| compound | space group | system | theory | theoretical min. direct gap [eV] |
|---|---|---|---|---|
| (010) orthorhombic GaNOZn surface | Pmc2₁ | 16.7 Å thick film | HSE06 | 2.641 |